{"formula": "rhombohedral Co3RuPd2", "sg": "#160", "xc": "r2SCAN meta-GGA", "ρ [g cm⁻³]": 10.58, "E_hull (compound itself excluded from the hull) [meV/atom]": 108, "cohesive energy [eV per atom]": 4.68, "density of states at the Fermi energy [per eV per atom]": 0.83}
{"formula": "cubic ZnInF3", "sg": "#221", "xc": "r2SCAN meta-GGA", "ρ [g cm⁻³]": 5.64, "E_hull (compound itself excluded from the hull) [meV/atom]": 66, "cohesive energy [eV per atom]": 3.51}